Compound & Symmetry & System & Functional & Remark & Result \\
\hline
VMo2 & P21/m & (010) surface, 10.9 Å film & r²SCAN & - & surface energy 3.03 J m-2 \\
AgPdZr & I4mm, No. 107 & (1 1 0) surface, 4.9 Å slab & HSE06 & - & computed VBM–CBM gap 0.00 eV \\
CaGe2O5 & P-1, No. 2 & Ba dopant on a Ca site, substituted fraction x = 1/4 & vdW-DF-C09 & doubtful: it includes the strain energy of another functional's geometry & substitutional energy 0.95 eV \\
CsMgAgS2 & Cmme & - & DD-RSH-CAM & - & computed VBM–CBM gap 4.23 eV \\
Li3Ta2NbCo3Al3 & Imm2 & - & r²SCAN & - & modulus of rigidity (Hill average) 109.2 GPa; polycrystalline Young's modulus (Hill) 267.4 GPa; ΔE_mix vs. F-43m LiTaCoAl and F-43m LiNbCoAl -0.278 meV/atom; ν_VRH 0.224; longitudinal acoustic velocity (polycrystalline average) 6.244 km/s; transverse wave speed cT in a polycrystalline solid 3.723 km/s \\
CrNb3 & Fm-3m, No. 225 & neutral antisite Nb on the Cr sublattice, Nb-rich environment, 32 atoms per supercell & LDA & doubtful: it includes the strain energy of another functional's geometry & energy of formation -0.09 eV \\
GaLaOS2 & Pbcm, No. 57 & As dopant on an O site, substituted fraction x = 1/8 & r²SCAN & - & unit cell dimension a 5.762 Å; b-axis length 11.57 Å; c lattice constant 5.814 Å; mean dopant-site bond length (CN = 2) 2.329 Å; volume change per atom 4.343 % \\
Al2GaAg3 & Pmmn, No. 59 & - & PET-OMAD-S (machine-learned potential) & without LO-TO splitting & highest-frequency Γ mode without LO–TO splitting 271 cm-1 \\
SnCo3Nb2 & - & film with its surfaces parallel to the (10-10) planes, approximately 9 Å thick, indexed in the ordered unit cell, with Ni on the outermost Co sites & HSE06 & - & computed VBM–CBM gap 0.00 eV \\
β-AuTi3 & - & Cr dopant on an Au site, substituted fraction x = 1/8 & PBEsol & - & substitutional energy 2.18 eV \\
K2TeI4 & I4/mmm, No. 139 & neutral I vacancy defect, supercell size: 28 atoms & r²SCAN & - & maximum host-atom displacement Δr_max 0.277 Å \\
AlNiCu2Te4 & I-42m, No. 121 & - & PBEsol & - & volume per atom 25.0 Å^3/atom \\
GaGeO3 & P-31m, No. 162 & - & DD-RSH-CAM & - & computed widest DOS gap near the Fermi level EF 5.283 eV; computed gap between the highest occupied and lowest unoccupied levels 5.283 eV \\
3R beta-CuCNS & - & Sb dopant on a C site, substituted fraction x = 1/8 & PBEsol & - & substitutional energy 2.35 eV \\
AgSb2Te4 & R-3m & sheet, 1 layer & TM & - & near-Fermi-level density of states (DOS, window half-width ≈ 0.2 eV) 0.449 states/eV per atom \\
Ni2PtMo & I4/mmm, No. 139 & neutral Ni vacancy defect, supercell size: 32 atoms & r2SCAN+rVV10 & - & near-Fermi-level density of states (DOS, window half-width ≈ 0.4 eV) 0.795 states/eV per atom \\